Computed values

A Pb_Bi center in hexagonal Zr6RhBi2 intermetallic [P-62m] (1 in every 6 substituted) was studied in r²SCAN+rVV10, where its near-Fermi-level density of states (DOS, window half-width ≈ 0.4 eV) equals 0.814 states/eV per atom.
Within r²SCAN+D3(BJ)-ATM, the (10-10) surface of Y3Sb2Te [P-3m1] (11.2 Å film) is found to have a near-Fermi-level density of states (DOS, window half-width ≈ 0.2 eV) of 0.613 states/eV per atom.
triclinic Li2Cs2SeS [P-1] was studied in WC (remark: doubtful: it includes the strain energy of another functional's geometry), where its formation energy equals -1.15 eV/atom.
Within HSE12, a neutral Ag vacancy (next to 9 Ag and 3 Cu) in Ag8Cu [P-31m] (27-atom cell) (remark: doubtful) is found to have a near-Fermi-level density of states (DOS, window half-width ≈ 0.4 eV) of 0.234 states/eV per atom.
Within PET-MAD-S 1.6 (machine-learned potential), triclinic Au3AgRb2Cs2S2Se2 [P1] is found to have a v_t (polycrystal) of 1.077 km/s and an elastic-constant Debye temperature T_D of 107.8 K.
A V_Ti[0] center (14-fold site) in orthorhombic Ti3W intermetallic [Cmcm] (supercell of 32 atoms, under tungsten-rich conditions) was studied in r²SCAN+rVV10, where its E_f equals 2.16 eV.
The (110) facet of tetragonal W3MoCr2 intermetallic [P4/mmm] (4.3 Å slab) was studied in HSE12+SOC, where its E_vac − E_F equals 4.83 eV.
An Au_Rh center (site 2 of 2) in monoclinic rhodium silicide RhSi2 [C2/m] (1 in every 12 substituted) was studied in PET-OMat-S (machine-learned potential), where its energy of substitution equals 1.90 eV.
Within r²SCAN+SOC, the (101) facet of tetragonal Y5RuCu4 intermetallic [P4/mmm] (10.0 Å slab) (remark: doubtful) is found to have a near-Fermi-level density of states (DOS, window half-width ≈ 0.2 eV) of 0.735 states/eV per atom.
Within r2SCAN meta-GGA, the (100) surface of Sr2IrNiO6 [I4/m] (8.2 Å film) is found to have a magnetic moment of 0.38 μB per atom.
The (110) facet of orthorhombic silver tin telluride Ag2SnTe3 [Cmc21] (20.2 Å slab) was studied in GAM (remark: doubtful: it includes the strain energy of another functional's geometry), where its E_surf equals 0.19 J/m2.
Within SOGGA, a Sb_Ni[0] center in orthorhombic NiSbAs [Pmn21] (supercell size: 24 atoms, reference: pure elements) (remark: doubtful: it includes the strain energy of another functional's geometry) is found to have an E_f of 1.79 eV.
Within r2SCAN meta-GGA, trigonal platinum bismuth telluride Pt3Bi4Te2 [P31m] is found to have a near-Fermi-level density of states (DOS, window half-width ≈ 0.2 eV) of 0.370 states/eV per atom.
Within HSE06 hybrid DFT, the (10-10) facet of trigonal lanthanum bismuth selenide La3Bi2Se [P-3m1] (15.7 Å slab) (remark: doubtful: it includes the strain energy of another functional's geometry) is found to have an E_surf of 1.24 J/m2.
The (001) facet of monoclinic lutetium niobate (LuNbO4) [C2/m] (6.7 Å slab) was studied in vdW-DF-cx (remark: doubtful: it includes the strain energy of another functional's geometry), where its E_surf equals 1.27 J/m2.
Within HSE06 hybrid DFT, tetragonal Ti4AgZn intermetallic [P4/mmm] is found to have a volume of 16.6 Å³ per atom.
Within DFT (PBEsol), the (010) facet of orthorhombic Ti6MoCo5 intermetallic [Cmmm] (6.3 Å slab) is found to have an E_surf of 2.24 J/m2.
The (010) facet of monoclinic LaAu6 intermetallic [C2/c] (7.8 Å slab) was studied in r²SCAN+SOC, where its near-Fermi-level density of states (DOS, window half-width ≈ 0.2 eV) equals 0.343 states/eV per atom.
A B_i[0] center in monoclinic CaMg2Cu2 intermetallic [C2/m] (45 atoms/cell) was studied in HSE06 hybrid DFT, where its near-Fermi-level density of states (DOS, window half-width ≈ 0.4 eV) equals 0.380 states/eV per atom.
Within SevenNet-0 (machine-learned potential), tetragonal Y2Hf3TiRh6 intermetallic [I4mm] is found to have a formation energy of -0.88 eV/atom.
Within r²SCAN+rVV10+SOC, a S_Se center in orthorhombic AlCuSeTe [I212121] (1 in every 8 substituted) is found to have an energy of substitution of -0.40 eV.
The (11-20) surface of MgBe2P2 [P-3m1] (7.3 Å film) was studied in WC, where its E_vac − E_CBM equals 3.62 eV.
A Ga_Pb center (site 2 of 3) in orthorhombic Pb4SSe3 [Imm2] (1 in every 16 substituted) was studied in SevenNet-0 (machine-learned potential), where its energy of substitution equals 0.55 eV.
The (11-20) facet of rhombohedral lanthanum zinc chromium oxide La2ZnCrO6 [R-3] (5.5 Å slab) was studied in DFT (PBEsol) (remark: doubtful: the result may have an error that comes from the set-up or the analysis), where its largest single-site spin moment (m_max) equals 1.529 Bohr magnetons.
Within r2SCAN meta-GGA, triclinic Li2Rb2SiO4 [P-1] is found to have an effective mass of electrons of 0.47 m₀.
Within HSE06 hybrid DFT, AlInGa3P5 [Cm] is found to have a volume of 21.4 Å³ per atom.
A Mn_In center in zincblende indium arsenide (with 12.5% manganese) was studied in PBEsol+DMFT, where its highest long-lived on-site d-electron moment in the paramagnetic (PM) phase equals 4.513 Bohr magnetons and its largest instantaneous d-shell moment m_inst equals 4.577 Bohr magnetons.
Within r2SCAN meta-GGA, the (100) facet of tetragonal HfRuPdGa intermetallic [I-4m2] (6.3 Å slab) is found to have a nearest-neighbor distance averaged over all atoms of 2.662 Å, a film thickness t from the outermost nuclear positions of 4.438 Å and a smallest interatomic separation of 2.624 Å.
Within DFT (PBEsol), a (100) slab of MgHfZn intermetallic (approximately 8 Å thick, with Cd on the outermost Mg sites) is found to have a nearest-neighbor distance averaged over all atoms of 2.804 Å, a z_max − z_min of the atomic positions of 6.895 Å and a d_NN between a substituted site and the rest of the film of 2.694 Å.
Within r2SCAN meta-GGA, a Se_S center (5-fold site) in monoclinic SnGe3S2Te2 [Pm] (1 in every 8 substituted) is found to have an energy of substitution of 0.02 eV.
Within r2SCAN meta-GGA, the (110) facet of monoclinic Sc4GeTe4 [C2/m] (15.1 Å slab) is found to have an ionization potential of 4.55 eV.
Within r2SCAN meta-GGA, Pd substituting for Au in MgYAuCu [F-43m] (1 in 8) is found to have a near-Fermi-level density of states (DOS, window half-width ≈ 0.4 eV) of 0.568 states/eV per atom.